DFT results

Crystal  Symmetry  Theory  net magnetic moment μ [μB per atom]
Na2Fe(SO4)2·2H2O  P-1  r2SCAN  0.00
Pt4Lu3Ge4  #71  r2SCAN  0.00
MnBO3  #15  HSE06  0.00
MoW3C4  #187  r2SCAN  0.00